Calculated properties

Calculations on Li2GaMnSe4 (P2/m) (in the Li2ScMnSe4 lattice) with PBEsol yield a calculated E_gap of 0.00 eV.
Calculations on In3N2Sb (P31m) (uniaxially strained by +2% along [0001]) with PBEsol yield a calculated E_gap of 0.00 eV.
With HSEsol, we obtain for MnGaSi (Pnma) a calculated E_gap of 1.77 eV.
With LDA, we obtain for InNbS3 (P2_1/m) (under biaxial strain of +1% in the (100) plane) a calculated E_gap of 0.00 eV.